DFT results

Compound & Symmetry & Case & Functional & Remark & Result \\
\hline
(010)-oriented Mo1 Si4 W1 surface & Cmmm & 3.9 Å film & GGA-PBEsol & - & work function Φ 4.6 eV \\
As1 Bi2 Sb1 & Pm & - & RPBE+D3 & doubtful: it includes the strain energy of another functional's geometry & energy relative to the composition-weighted average of BiSb and BiAs in their R3m forms 21.07 meV/atom \\
C1 O1 Tl2 & P3m1 & - & LDA & doubtful: it includes the strain energy of another functional's geometry & formation energy 0.5 eV atom⁻¹ \\
I2 S1 Sb2 Se1 & P2$_{1}$/m & Te$_{I}$ (site 1 of 2), 12.5% Te & LDA & - & total spin magnetic moment of the cell 0.976 μ_B; highest spin moment of any atom 0.596 μ_B \\